Computed values

At the transition-state theory on RPBE with r2SCAN+rVV10's prefactor level, a single Ag adatom at a close-packed step on the Cu(100) surface (remark: the same calculation in r2SCAN+rVV10 missed its lab check on barriers; the prefactor is assumed, and may be tenfold off) shows a push-out rate per path for descending the step at 25 °C of 4.7 s⁻¹, a push-out rate per path for descending the step at 100 °C of 1100 s⁻¹, a push-out rate per path for descending the step at 250 °C of 500000 s⁻¹ and a push-out rate per path for descending the step at 400 °C of 1.5e+07 s⁻¹.
According to transition-state theory on RPBE, an adsorbed Al monomer at a type-B step (triangular microfacet) on Co(0001) (remark: the same calculation in r2SCAN+rVV10 missed its lab check on barriers; the prefactor is assumed, and may be tenfold off) has a push-out rate per path for descending the step at 25 °C of 770000 s⁻¹, a push-out rate per path for descending the step at 100 °C of 1.5e+07 s⁻¹, a push-out rate per path for descending the step at 250 °C of 4.6e+08 s⁻¹ and a push-out rate per path for descending the step at 400 °C of 3e+09 s⁻¹.